DFT results

- Mo(N(CH3)2)4 adsorbed on Mo(111): r²SCAN+rVV10//rev-vdW-DF2 (remark: the same calculation in rev-vdW-DF2 missed its lab check on binding energies) adsorption Gibbs free energy ΔG_ads(T, p) at T = 200 °C and p = 10 Pa, harmonic approximation -2.27 eV, adsorption Gibbs free energy ΔG_ads(T, p) at T = 300 °C and p = 10 Pa, harmonic approximation -1.91 eV, adsorption Gibbs free energy ΔG_ads(T, p) at T = 400 °C and p = 10 Pa, harmonic approximation -1.56 eV